At the r2SCAN level, neutral antisite As on the Pd sublattice (As(Pd)) (site 1 of 3) in As3Ba2Pd4Zn [P-4m2] (30-atom cell, from the pure elements) shows an E_form of 1.34 eV.

At the r2SCAN level, a neutral Ta-on-Nb antisite (site 1 of 2) in TaNb4C5 [R-3m] (40-atom cell, from the pure elements) shows an E_form of -0.10 eV.

At the HSE06 level, a neutral K monovacancy (V(K)) in potassium tetrafluorobromate(III) [I4/mcm] (24-atom cell, from the pure elements) (remark: doubtful: it includes the strain energy of another functional's geometry) shows an E_form of 7.00 eV.

At the PET-OMat-S (machine-learned potential) level, neutral antisite Ga on the Al sublattice (Ga(Al)) in Al4Ga2LaPd [P4/mmm] (32-atom cell, from the pure elements) shows an E_form of 0.17 eV.

According to r2SCAN, neutral antisite Si on the Ge sublattice (Si(Ge)) in ordered Sn0.125Ge0.25Si0.625 [I-42m] (32-atom cell, from the pure elements) has an E_form of 0.00 eV.

According to mBEEF, a neutral Ag monovacancy (V(Ag)) (site 1 of 2) in Ag3Au [I4/mmm] (32-atom cell, Au-rich) (remark: doubtful: it includes the strain energy of another functional's geometry) has an E_form of 0.63 eV.

At the r2SCAN level, a neutral Mn monovacancy (V(Mn)) in GaMn2W [Fm-3m] (32-atom cell, from the pure elements) (remark: doubtful) shows an E_form of 1.44 eV.

At the SevenNet-0 (machine-learned potential) level, neutral antisite Sb on the Y sublattice (Sb(Y)) (next to 3 Sb and 3 Te) in PSb3Te4Y8 [R-3m] (32-atom cell, from the pure elements) shows an E_form of 2.27 eV.

According to MACE-MPA-0 (machine-learned potential), a neutral interstitial N atom (N(i)) in Fe4ScTa [F-43m] (24-atom cell, from the pure elements) has an E_form of -0.40 eV.

According to r2SCAN, a neutral interstitial C atom (C(i)) in SnTe8Ti4 [R-3m] (26-atom cell, from the pure elements) has an E_form of 1.03 eV.

According to BEEF-vdW, neutral interstitial As (As(i)) in As4Ni3PdSr2 [P-4m2] (30-atom cell, from the pure elements) (remark: doubtful: it includes the strain energy of another functional's geometry) has an E_form of 2.61 eV.

According to PBEsol, neutral antisite K on the Ag sublattice (K(Ag)) in Ag3KRb2Sb2 [R-3m] (32-atom cell, from the pure elements) has an E_form of 0.45 eV.

At the HSE06 level, a neutral O vacancy (next to 1 Ge, 1 Hf and 1 Sn) in HfSnGe2O8 [C2/m] (36-atom cell, from the pure elements) shows an E_form of 4.23 eV.

At the PBEsol level, a neutral Cd monovacancy (V(Cd)) in ordered Cd0.25Hg0.75Se0.75Te0.25 [R3m] (32-atom cell, from the pure elements) (remark: doubtful) shows an E_form of 2.23 eV.

According to PBEsol, a neutral Ce monovacancy (V(Ce)) in Ce4Rh12Si [Im-3m] (34-atom cell, from the pure elements) has an E_form of 5.92 eV.

At the r²SCAN-L level, a neutral Cd monovacancy (V(Cd)) (site 3 of 4) in ordered CdS0.25Te0.75 [R3m] (32-atom cell, from the pure elements) (remark: doubtful: it includes the strain energy of another functional's geometry) shows an E_form of 3.02 eV.

At the PBEsol level, neutral antisite Al on the P sublattice (Al(P)) (next to 4 In) in ordered In0.8Al0.2P0.6As0.4 [Imm2] (30-atom cell, from the pure elements) (remark: doubtful: it relaxed to a cell whose proportions differ from the given one's by over 8%) shows an E_form of 2.63 eV.

At the PET-OMat-S (machine-learned potential) level, a neutral Y monovacancy (V(Y)) in Cu2LaY [P4/mmm] (32-atom cell, from the pure elements) shows an E_form of 1.66 eV.

According to MACE-MPA-0 (machine-learned potential), a neutral Ba monovacancy (V(Ba)) (7-fold site) in Ba4Zn3 [R-3m] (28-atom cell, Zn-rich) has an E_form of 1.22 eV.

According to PBEsol, a neutral interstitial N atom (N(i)) in Ga2MgZr [P4/mmm] (32-atom cell, from the pure elements) has an E_form of -0.42 eV.

According to PET-OMAD-S (machine-learned potential), a neutral As monovacancy (V(As)) (site 2 of 3) in As5La8S3 [R-3m] (32-atom cell, from the pure elements) has an E_form of 2.76 eV.

At the PET-OMat-S (machine-learned potential) level, a neutral Se vacancy (site 5 of 5) in Cd3Zn3Se5Te [Cm] (36-atom cell, from the pure elements) shows an E_form of 2.42 eV.

At the SOGGA11 level, a neutral Sn monovacancy (V(Sn)) in Rh2SnTi [I4/mmm] (32-atom cell, from the pure elements) (remark: doubtful: it includes the strain energy of another functional's geometry) shows an E_form of 1.86 eV.

According to BEEF-vdW, a neutral Zn interstitial in Y6ZnSe5 [C2/m] (36-atom cell, from the pure elements) (remark: doubtful: it includes the strain energy of another functional's geometry) has an E_form of 2.97 eV.